{"compound": "free-standing (001) slab of nonpolar orthorhombic (Pbcn) HfO₂ with 8 cation layers", "system": "indexed with a = 4.9 Å, b = 5.7 Å, c = 5.2 Å, no adsorbates", "method": "HSE06 on r2SCAN+rVV10 geometries", "remark": "not checked against measurements; the k-mesh can miss a band edge", "electron affinity (from the bulk band edge, mean of both faces) [eV]": 1.92}
{"compound": "melt-quenched amorphous InGaZnO₄ (quench rate 270 K/ps)", "system": "Zn atom (bonded to 5 O; 3.91 Å from the defect) at interstitial H (charge -1; as H on metal; nearest metals Ga at 1.7 Å, Zn at 1.8 Å, Zn at 2.6 Å, In at 3.0 Å and Ga at 3.1 Å)", "method": "r²SCAN", "remark": "not checked against measurements; a learned potential made the glass; usually not the lowest form at this charge; without the cell's charged background, about 0.2 eV higher per unit of positive charge; with the core hole its sign may differ", "initial-state Zn 1s binding-energy shift (relative to its element's mean in the defect-free film) [eV]": 0.28, "initial-state Zn 1s binding-energy shift (relative to the same atom without the defect) [eV]": 0.01}
{"compound": "a free-standing (010) film of 3 cation layers cut from polar orthorhombic (Pca21) Hf0.5Zr0.5O2", "system": "polar axis c, Hf and Zr in alternate planes, bare", "method": "one-shot HSE06 on r2SCAN+rVV10 orbitals and geometries", "remark": "not checked against measurements; it may have no barrier to the lower form; only metastable; the k-mesh can miss a band edge", "ionisation energy (face with the higher vacuum level) [eV]": 8.09, "ionisation energy (face with the lower vacuum level) [eV]": 7.95, "electron affinity (face with the higher vacuum level) [eV]": 3.26, "electron affinity (face with the lower vacuum level) [eV]": 3.11, "computed band gap (counting any surface states) [eV]": 4.83}
{"compound": "HCl adsorbed on Si(100)-(2×1), with one NH2 and one H on each dimer, and every NH2 on the same side of the row", "system": "coverage 0.85 per nm², intact", "method": "r2SCAN+rVV10 in VASP", "remark": "not checked against measurements; at best metastable, as a reacted form is lower in r2SCAN+rVV10", "adsorption energy (negative if bound) [eV]": -0.25}
{"compound": "amorphous Al₂O₃ with 7.2 OH/nm²", "system": "reaction [C5H7O2]* + Ru(tmm)(CO)3 → [C5H7O2]Ru(tmm)(CO)2* + CO (Ru(tmm)(CO)3 = tricarbonyl(trimethylenemethane)ruthenium) at a full inhibitor layer of acetylacetone (enol) (bound by Hacac + OH* → C5H7O2* + H2O; 3.6 per nm²), supercell area of 1.11 nm²", "method": "r2SCAN+rVV10", "remark": "not checked against measurements; an unconfirmed saddle; one patch of a glass that a learned potential made; the slab has a lower form", "transition-state energy (relative to the separated reactants) [eV]": 1.29, "activation barrier (from the adsorbed state) [eV]": 1.86}
{"compound": "3-hexyne adsorbed on amorphous SiO2 with 4.1 Si-CH3 per nm²", "system": "molecularly adsorbed at 0.69 per nm²", "method": "r2SCAN+rVV10", "remark": "not checked against measurements; one small patch, and a learned potential made the glass; at best metastable, as a reacted form is lower in r2SCAN+rVV10", "adsorption energy (negative if bound) [eV]": -0.66}
{"compound": "thermal ALD of Mo on Mo(110) from MoOF4, then AlH3(N(CH3)3)", "system": "doses: 10 Pa for 2 s then 100 Pa for 10 s, with 5 s purges", "method": "a mean-field microkinetic model on optB88-vdW//rev-vdW-DF2 (worse than guessing on published processes)", "remark": "this model missed its lab check; some by-products' volatility is assumed; saturation is unsure, as dense layers rebuild the surface; no growth of Mo, with solid Al2O3 favoured; that may be false, as this functional puts deposition too far uphill; the co-reactant alone keeps depositing its own metal", "net Mo growth per cycle (100 °C) [atoms/nm²]": 0.00, "net Mo growth per cycle (200 °C) [atoms/nm²]": 0.00}
{"compound": "fluorinated rutile SnO₂(110) (4.7 terminal F/nm², 4.7 bridging F/nm²)", "system": "etch step *SnF + HCl(g) → *SnF-Cl + H (on 1 F) (HCl splitting its H-Cl bond), cell area 1.29 nm²", "method": "RPBE//r2SCAN+rVV10", "remark": "not checked against measurements; other bonds change too; sensitive to the slab's thickness", "energy of the same dissociation (from the separated reactants to its lowest product found, which may be bonded otherwise than in the equation) [eV]": 2.00}
{"compound": "parallel bilayer WS₂ on the sliding pathway with initial state AbA BcB and final state AbA CaC", "system": "anion positions in capital letters, lowest atomic plane first", "method": "LDA", "remark": "not checked against measurements", "energy of a shear domain wall (Frenkel-Kontorova model) [eV/nm]": 1.103, "energy of a tensile domain wall (Frenkel-Kontorova model) [eV/nm]": 1.747, "width of a tensile domain wall (Frenkel-Kontorova model) [nm]": 6.25}
{"compound": "decomposition CH₃NH₂* → CH₂NH₂* + H* over Ni-terminated δ-Ni₂Si(100), indexed with b < a < c", "method": "rev-vdW-DF2", "C-H distance in the transition state (breaking bond) [Å]": 1.62, "magnitude of the transition state's imaginary frequency (rigid slab) [cm-1]": 952, "net Bader charge on the adsorbate in the transition state [e]": -0.08, "zero-point correction to the forward barrier [eV]": -0.16}
{"compound": "isolated Ta adatom on Al(111)", "method": "transition-state theory on r2SCAN+rVV10", "remark": "this method missed its lab check on barriers; a lower route may have been missed; the prefactor is assumed, and may be tenfold off", "rate per path of exchange with a surface atom (25 °C) [s⁻¹]": 98, "rate per path of exchange with a surface atom (100 °C) [s⁻¹]": 18000, "rate per path of exchange with a surface atom (250 °C) [s⁻¹]": 7.6e+06, "rate per path of exchange with a surface atom (400 °C) [s⁻¹]": 2.3e+08}
{"compound": "surface reaction CH₂CHC(O)CHCHCHCH* + O* ⟶ CH₂CHC(O)CHCHCHC* + OH* on the Ni(111) slab", "method": "RPBE//rev-vdW-DF2", "remark": "not checked against measurements; close to its periodic image, so may depend on the cell's size", "reaction energy (each species adsorbed separately) [eV]": 0.21}